Calculated properties

* SrMgSi (No. 62): r2SCAN formation energy from the elements -0.47 eV/atom
* Tl4CaU3O12 (No. 229): r2SCAN formation energy from the elements -2.63 eV/atom
* Ra6PuO8 (No. 225): r²SCAN+U formation energy from the elements -2.81 eV/atom
* Ag5AuZn4 (No. 12): r2SCAN formation energy from the elements 0.00 eV/atom
* NbCoRuIr (Pmmm): r2SCAN formation energy from the elements -0.31 eV/atom
* Sr3Pd2 (No. 127): r2SCAN formation energy from the elements -0.50 eV/atom
* perovskite GdRhO3: r2SCAN formation energy from the elements -2.38 eV/atom
* Pu3Pd4 (No. 148): r2SCAN formation energy from the elements -0.65 eV/atom
* LiTlO (R-3m): r²SCAN+rVV10 formation energy from the elements -1.33 eV/atom
* V2CrIr9 (No. 123): r2SCAN formation energy from the elements -0.43 eV/atom
* La6IrIn3 (No. 58): r2SCAN formation energy from the elements -0.56 eV/atom
* Sc2Ti3Si4 (No. 14): r2SCAN formation energy from the elements -0.87 eV/atom
* Co5RuGa6 (No. 65): r2SCAN formation energy from the elements -0.21 eV/atom
* Hf3VP4 (P3m1): r2SCAN formation energy from the elements -1.27 eV/atom
* La2Au4Ga3Sb (No. 115): r2SCAN formation energy from the elements -0.71 eV/atom
* SrPdGa (No. 62): r2SCAN formation energy from the elements -0.68 eV/atom